Simulation summary

CCSD(T)//PBE0-D3(BJ) run on the gas-phase reaction SnCl3(OH) → SnCl3 + OH (remark: not checked against measurements) finished: reaction enthalpy for bond cleavage at 298 K = 359.9 kJ/mol
PBE0-D3(BJ)//ωB97X-D3(BJ) run on gaseous SnMeI2, name: diiodo(methyl)tin (remark: not checked against measurements) finished: VIE = 7.91 eV, AIE = 7.26 eV, AEA = 3.12 eV
r2SCAN run on VSi2 in P6222, Cu on Si's site finished: point-defect relaxation volume from a 243-site supercell calculation = 1.2 Å3, shortest defect–Si distance = 2.41 Å, Bader charge of the Cu defect atom = -0.36 e
transition-state theory on RPBE//r2SCAN+rVV10 run on HfF4(100) carrying one additional HfF4 formula unit, ligand transfer F* + HCl → Cl* + HF, which hands Cl to the added Hf atom (originally bonded to 6 F), surface area of 1.52 nm² per cell (remark: r2SCAN+rVV10 missed its lab check on barriers; the products lie above the transition state) finished: log10 r (r in s⁻¹ per free site) from the gas phase at 1 Torr, 150 °C = -1.8, log10 r (r in s⁻¹ per free site) from the gas phase at 1 Torr, 250 °C = -1.1, log10 r (r in s⁻¹ per free site) from the gas phase at 1 Torr, 350 °C = -0.6